1. TaPt2Ni (Pmmn), (100) surface, 4.4 Å film: PBEsol+DMFT largest lasting moment of a d shell in the paramagnet 0.201 μB, largest instantaneous moment of a d shell 1.041 μB, mass enhancement of the quasiparticles 1.268
2. modified-fluorite ruthenium oxide: PBEsol+DMFT largest lasting moment of a d shell in the paramagnet 0.529 μB, largest instantaneous moment of a d shell 1.678 μB
3. tetragonal FeRh2Pt (No. 123): PBEsol+DMFT largest lasting moment of a d shell in the paramagnet 2.756 μB, largest instantaneous moment of a d shell 2.959 μB
4. tetragonal SrLaNiO4 (No. 107): PBEsol+DMFT largest lasting moment of a d shell in the paramagnet 0.594 μB, largest instantaneous moment of a d shell 1.366 μB, mass enhancement of the quasiparticles 2.564
5. monoclinic MnCo2CuN (No. 10), Cd_Cu, 1 in 6: PBEsol+DMFT largest lasting moment of a d shell in the paramagnet 3.295 μB, largest instantaneous moment of a d shell 3.509 μB
6. orthorhombic Nb24Te7Br (No. 65), far pair: PBEsol+DMFT largest lasting moment of a d shell in the paramagnet 0.103 μB, largest instantaneous moment of a d shell 1.741 μB
7. monoclinic SrCuMnTe3 (010) (No. 11), 4.1 Å film: PBEsol+DMFT largest lasting moment of a d shell in the paramagnet 4.059 μB, largest instantaneous moment of a d shell 4.144 μB
8. hexagonal MnCoGe (No. 194), Mo_Co, 1 in 12: PBEsol+DMFT largest lasting moment of a d shell in the paramagnet 2.779 μB, largest instantaneous moment of a d shell 3.119 μB
9. cubic Ta3Mn (No. 223): PBEsol+DMFT largest lasting moment of a d shell in the paramagnet 0.849 μB, largest instantaneous moment of a d shell 2.261 μB
10. orthorhombic Cr5Fe3 (010) (No. 65), 3.9 Å film: PBEsol+DMFT largest lasting moment of a d shell in the paramagnet 2.197 μB, largest instantaneous moment of a d shell 2.588 μB
11. HfNi2As2 (P-3m1): PBEsol+DMFT largest lasting moment of a d shell in the paramagnet 0.065 μB, largest instantaneous moment of a d shell 0.992 μB
12. PtZn3, slab cut parallel to the (100) plane, about 8 Å thick, with Ni for the outermost Pt: PBEsol+DMFT largest lasting moment of a d shell in the paramagnet 0.033 μB, largest instantaneous moment of a d shell 0.884 μB, mass enhancement of the quasiparticles 1.075
13. CrAlSe3 (Cmc21), neutral Se-on-Al antisite, 30-atom cell: PBEsol+DMFT largest lasting moment of a d shell in the paramagnet 3.272 μB, largest instantaneous moment of a d shell 3.467 μB
14. tetragonal Hf5Mn4Fe (110) (No. 123), 8.8 Å film: PBEsol+DMFT largest lasting moment of a d shell in the paramagnet 3.068 μB, largest instantaneous moment of a d shell 3.326 μB
15. monoclinic Co4PdPt2Mn2 (No. 12): PBEsol+DMFT largest lasting moment of a d shell in the paramagnet 3.483 μB, largest instantaneous moment of a d shell 3.668 μB
16. 1T-vanadium(IV) selenide, Si_Se, 1 in 18: PBEsol+DMFT largest lasting moment of a d shell in the paramagnet 0.784 μB, largest instantaneous moment of a d shell 1.996 μB
17. D019 Fe3Ge (P63/mmc), Co substituting for Ge, 1 in 6: PBEsol+DMFT largest lasting moment of a d shell in the paramagnet 1.305 μB, largest instantaneous moment of a d shell 2.100 μB
18. rhombohedral Co4NiCu (No. 146): PBEsol+DMFT largest lasting moment of a d shell in the paramagnet 1.034 μB, largest instantaneous moment of a d shell 1.666 μB
19. orthorhombic RbVSe2 (No. 70), Va_V^{0} (site 2 of 2), 32-atom cell: PBEsol+DMFT largest lasting moment of a d shell in the paramagnet 1.049 μB, largest instantaneous moment of a d shell 1.979 μB
20. hexagonal WRh3 (No. 194): PBEsol+DMFT largest lasting moment of a d shell in the paramagnet 0.077 μB, largest instantaneous moment of a d shell 1.278 μB
21. hexagonal VSn2 (0001) (No. 181), 4.9 Å film: PBEsol+DMFT largest lasting moment of a d shell in the paramagnet 3.181 μB, largest instantaneous moment of a d shell 3.424 μB
22. tetragonal ZrTiGe (001) (No. 139), 7.4 Å film: PBEsol+DMFT largest lasting moment of a d shell in the paramagnet 0.315 μB, largest instantaneous moment of a d shell 1.645 μB, mass enhancement of the quasiparticles 1.179
23. tetragonal Ir3Co5 (No. 139), Al_Co (next to 8 Co and 4 Ir), 1 in 20: PBEsol+DMFT largest lasting moment of a d shell in the paramagnet 1.154 μB, largest instantaneous moment of a d shell 1.766 μB
24. TiAgIn (C2/m): PBEsol+DMFT largest lasting moment of a d shell in the paramagnet 0.609 μB, largest instantaneous moment of a d shell 1.744 μB, mass enhancement of the quasiparticles 1.626
25. rhombohedral Ni2InTaO6 (No. 146), N_O (site 1 of 2), 1 in 24: PBEsol+DMFT largest lasting moment of a d shell in the paramagnet 1.873 μB, largest instantaneous moment of a d shell 1.911 μB
26. tetragonal TiAl8 (110) (No. 139), 12.2 Å film: PBEsol+DMFT largest lasting moment of a d shell in the paramagnet 0.195 μB, largest instantaneous moment of a d shell 1.674 μB, mass enhancement of the quasiparticles 1.073
27. Co4Ga3Ge (P4/mmm): PBEsol+DMFT largest lasting moment of a d shell in the paramagnet 0.310 μB, largest instantaneous moment of a d shell 1.375 μB
28. monoclinic HfPt4In (No. 11), Fe_Pt (next to 3 Hf, 1 In and 8 Pt), 1 in 16: PBEsol+DMFT largest lasting moment of a d shell in the paramagnet 2.585 μB, largest instantaneous moment of a d shell 2.748 μB
29. rhombohedral KFeO3 (No. 166): PBEsol+DMFT largest lasting moment of a d shell in the paramagnet 0.924 μB, largest instantaneous moment of a d shell 2.037 μB, mass enhancement of the quasiparticles 2.045
30. hexagonal W3Ni2Al3 (No. 189): PBEsol+DMFT largest lasting moment of a d shell in the paramagnet 0.079 μB, largest instantaneous moment of a d shell 1.064 μB, mass enhancement of the quasiparticles 1.085
31. triclinic Fe3Al2Si3 (No. 2): PBEsol+DMFT largest lasting moment of a d shell in the paramagnet 0.050 μB, largest instantaneous moment of a d shell 1.591 μB
32. 6H-carborundum, Ni_Si (site 3 of 3), 1 in 24: PBEsol+DMFT largest lasting moment of a d shell in the paramagnet 0.214 μB, largest instantaneous moment of a d shell 1.050 μB